Simulation summary

formula & symmetry & functional & result \\
\hline
tetragonal NiLaAs₂ & I4̄m2 & DFT-r2SCAN & magnitude of the Ni quadrupole coupling constant 4.49 MHz; highest ν_NQR(Ni) 2.24 MHz; Vzz(As) 19.0 ×10²¹ V/m²; η of the EFG at As 0.20; magnitude of the As quadrupole coupling constant 143 MHz; highest ν_NQR(As) 71.9 MHz \\
triclinic C₁₅H₁₃IN₂OS & P1̄ & r2SCAN+rVV10 & magnitude of the S quadrupole coupling constant 33.7 MHz; highest ν_NQR(S) 19.2 MHz; Vzz(I) 109 ×10²¹ V/m²; η of the EFG at I 0.04; magnitude of the I quadrupole coupling constant 1821 MHz; highest ν_NQR(I) 546 MHz \\
orthorhombic Ta₂CaN₄ & Cmcm & DFT-r2SCAN & magnitude of the Ta quadrupole coupling constant 874 MHz; highest ν_NQR(Ta) 186 MHz \\
Al₃Na₄Ge₃O₁₂I sodalite & - & DFT-r2SCAN & magnitude of the Al quadrupole coupling constant 0.065 MHz; highest ν_NQR(Al) 0.019 MHz; Vzz(Ge) 0.67 ×10²¹ V/m²; η of the EFG at Ge 0.00; magnitude of the Ge quadrupole coupling constant 3.19 MHz; highest ν_NQR(Ge) 0.532 MHz \\
tetragonal FeCuLuBaO₅ & P4mm & r2SCAN+U & magnitude of the Lu quadrupole coupling constant 98.1 MHz; highest ν_NQR(Lu) 21.0 MHz; Vzz(Cu) -8.27 ×10²¹ V/m²; η of the EFG at Cu 0.00; magnitude of the Cu quadrupole coupling constant 44.0 MHz; highest ν_NQR(Cu) 22.0 MHz \\
tetragonal AgZrHf₂N & P4/mmm & DFT-r2SCAN & magnitude of the Zr quadrupole coupling constant 55.3 MHz; highest ν_NQR(Zr) 16.6 MHz; Vzz(Ag) 1.47 ×10²¹ V/m²; η of the EFG at Ag 0.00; Vzz(N) -0.10 ×10²¹ V/m²; η of the EFG at N 0.00 \\
tetragonal Cu₄TiZr & P4/mmm & DFT-r2SCAN & magnitude of the Ti quadrupole coupling constant 15.4 MHz; highest ν_NQR(Ti) 3.30 MHz \\
triclinic C₂₄H₁₆Cl₂Cu₂N₂O₂ & P1̄ & r2SCAN+rVV10 & magnitude of the Cu quadrupole coupling constant 46.4 MHz; highest ν_NQR(Cu) 25.4 MHz; Vzz(O) 13.7 ×10²¹ V/m²; η of the EFG at O 0.15; magnitude of the O quadrupole coupling constant 8.46 MHz; highest ν_NQR(O) 2.53 MHz \\
Co2GaGe2 & C2/c & DFT-r2SCAN & magnitude of the Ge quadrupole coupling constant 71.7 MHz; highest ν_NQR(Ge) 11.9 MHz \\
monoclinic TiScS₃ & C2/m & DFT-r2SCAN & magnitude of the Ti quadrupole coupling constant 13.7 MHz; highest ν_NQR(Ti) 2.66 MHz \\
monoclinic RuYbSr₂O₆ & P2₁/c & DFT-r2SCAN & magnitude of the Ru quadrupole coupling constant 7.21 MHz; highest ν_NQR(Ru) 2.13 MHz \\
rhombohedral MnCaO₂ & R3̄m & r2SCAN+U & magnitude of the Mn quadrupole coupling constant 9.26 MHz; highest ν_NQR(Mn) 2.77 MHz; Vzz(O) -0.54 ×10²¹ V/m²; η of the EFG at O 0.08; magnitude of the O quadrupole coupling constant 0.335 MHz; highest ν_NQR(O) 0.101 MHz \\
SrPt2InSn & P21/m & DFT-r2SCAN & magnitude of the In quadrupole coupling constant 125 MHz; highest ν_NQR(In) 20.4 MHz; Vzz(Sn) -7.82 ×10²¹ V/m²; η of the EFG at Sn 0.67 \\
Sr2Au2SbAs & P-6m2 & r2SCAN+rVV10 & magnitude of the Sb quadrupole coupling constant 236 MHz; highest ν_NQR(Sb) 70.9 MHz; Vzz(As) -19.6 ×10²¹ V/m²; η of the EFG at As 0.00; magnitude of the As quadrupole coupling constant 148 MHz; highest ν_NQR(As) 73.8 MHz \\
tetragonal Ga₂Ag₆Ca & P4/mmm & DFT-r2SCAN & magnitude of the Ga quadrupole coupling constant 7.72 MHz; highest ν_NQR(Ga) 3.86 MHz \\
SrInAl & Ima2 & DFT-r2SCAN & magnitude of the In quadrupole coupling constant 44.8 MHz; highest ν_NQR(In) 7.40 MHz; Vzz(Al) 0.75 ×10²¹ V/m²; η of the EFG at Al 0.42; magnitude of the Al quadrupole coupling constant 2.65 MHz; highest ν_NQR(Al) 0.771 MHz \\